DFT results

Compound & Symmetry & measured & Functional & Position of the strongest Raman peak [cm⁻¹] & Area % of the strongest Raman peak & Scattering efficiency of the most intense Raman band [×10⁻⁹ per cm per sr] & Total Raman scattering efficiency S [×10⁻⁹ per cm per sr] & Average high-frequency dielectric constant ε_∞ \\
\hline
tetragonal Li6 O7 Si2 & No. 113 & - & r2SCAN & 897 & 35 & 24 & 69 & 2.56 \\
Sr2LaF7 & P3m1 & - & r2SCAN & 398 & 16 & 6.3 & 40 & 2.42 \\
orthorhombic Cd3 S2 Se1 & No. 43 & - & r2SCAN+rVV10 and r2SCAN & 247 & 12 & 32 & 270 & 5.83 \\
Sr(OH)2·H2O & Pmc21 & - & r2SCAN+rVV10 and r2SCAN & 3757 & 25 & 55 & 220 & 2.61 \\
Ba3Ga3NbSi2O14 & P321 & - & r2SCAN & 501 & 20 & 48 & 240 & 3.38 \\
orthorhombic Ag1 Al1 S2 & No. 33 & - & r2SCAN & 288 & 52 & 460 & 890 & 5.22 \\
SrHCl & P4/nmm & - & r2SCAN & 912 & 36 & 44 & 130 & 3.33 \\
B3 MgSe & - & MgSe (rock salt, Fm-3m): electronic permittivity 5.9 & r2SCAN+rVV10 and r2SCAN & 277 & 100 & 30 & 30 & 4.24 \\
tetragonal Ca1 Cr2 O8 Sr1 & No. 119 & - & r2SCAN & 943 & 23 & 190 & 860 & 3.28 \\
tetragonal Cl2 Cs1 Li1 & No. 129 & - & r2SCAN+rVV10 and r2SCAN & 135 & 55 & 17 & 31 & 2.58 \\
trigonal O6 Ta2 Zn1 & No. 150 & - & r2SCAN & 677 & 18 & 360 & 2000 & 5.19 \\
rhombohedral B2 S4 Sr1 & No. 148 & - & r2SCAN & 62 & 34 & 490 & 1400 & 4.20 \\
pyrochlore Lu2Sn2O7 & - & - & r2SCAN & 495 & 62 & 210 & 340 & 4.07 \\
LaScGe2O7 & C2 & - & r2SCAN & 825 & 15 & 56 & 370 & 3.57 \\
orthorhombic Pb2Sb2O7 & No. 46 & - & r2SCAN & 633 & 21 & 280 & 1300 & 4.97 \\
tetragonal Ba4 O1 Rb1 Sb3 & No. 140 & - & r2SCAN+rVV10 and r2SCAN & 167 & 32 & 930 & 2900 & 6.93 \\
tetragonal Ag2 Al1 In1 Te4 & No. 82 & - & r2SCAN+rVV10 and r2SCAN & 126 & 63 & 9600 & 15000 & 8.54 \\
Ag2CdSiS4 & Pmn21 & - & r2SCAN & 393 & 22 & 500 & 2300 & 5.77 \\
monoclinic Bi1 Ga1 Te1 & No. 8 & - & r2SCAN+rVV10 and r2SCAN & 103 & 64 & 22000 & 35000 & 9.79 \\
cubic Au3 Sb4 Y3 & No. 220 & - & r2SCAN & 147 & 28 & 34000 & 120000 & 22.62 \\
CaSeO3 & P21/c & - & r2SCAN & 813 & 42 & 300 & 700 & 3.28 \\
orthorhombic S1 Se1 Si1 & No. 46 & - & r2SCAN+rVV10 and r2SCAN & 321 & 47 & 1000 & 2100 & 4.32 \\
ZnInGaTe2Se2 & C2 & - & r2SCAN+rVV10 and r2SCAN & 101 & 30 & 4300 & 15000 & 7.80 \\
monoclinic Ga2 Se1 Te2 & No. 9 & - & r2SCAN+rVV10 and r2SCAN & 123 & 52 & 12000 & 24000 & 8.64 \\
Ga4SnO7 & Pmn21 & - & r2SCAN & 130 & 21 & 92 & 440 & 3.54 \\
monoclinic B1 Cu1 S1 Se1 & No. 9 & - & r2SCAN & 316 & 13 & 490 & 3700 & 8.36 \\
tetragonal Ag1 Au1 F4 & No. 140 & - & r2SCAN & 516 & 51 & 18000 & 34000 & 4.06 \\
ZnSc2O4 & Fd-3m & - & r2SCAN & 387 & 75 & 140 & 190 & 4.15 \\
fluorapatite (Ca5(PO4)3F) & - & electronic permittivity 2.67 (apatite, along c) & r2SCAN & 958 & 41 & 49 & 120 & 2.76 \\
hexagonal Ba1 Ga4 O7 & No. 176 & - & r2SCAN & 454 & 24 & 32 & 130 & 3.53 \\
spinel Y2MgSe4 & - & - & r2SCAN+rVV10 and r2SCAN & 123 & 74 & 280 & 370 & 5.60 \\
monoclinic Al1 Ga3 N4 & No. 8 & - & r2SCAN & 556 & 20 & 30 & 150 & 5.07 \\